Sc2Br2Cl (space group C2/m) by r2SCAN+rVV10 shifted to the HSE06 gap => RI (long-wavelength limit) 2.63, high-frequency relative permittivity 6.89, n(589 nm) 1.75, Δn (long-wavelength limit) 0.113, birefringence at 589 nm 0.569, energy at which direct absorption first reaches 1 per micrometre 1.31 eV